Crystal, Case, Functional, Remark, Result
Re(0001) with 3.8×10¹⁴ Br/cm² on its terrace, "etch step *ReBr + *Br → ReBr2(g) (the Re is an adatom, and takes Br from the terrace), lateral cell area of 1.05 nm²", r2SCAN+rVV10, not checked against measurements, "ΔE_rxn before desorption of the products 0.42 eV; reaction energy, final state the adsorbed product in its most stable form found -0.08 eV"
an isolated pair of neutral F and Si atoms, "lowest electronic state found, classical scattering by the repulsive part of the potential, by centre-of-mass energy", scalar-relativistic Hartree-Fock, not checked against measurements, diffusion cross section at 100 eV 2.09 Å²; diffusion cross section at 300 eV 1.18 Å²; diffusion cross section at 1000 eV 0.479 Å²; diffusion cross section at 3000 eV 0.191 Å²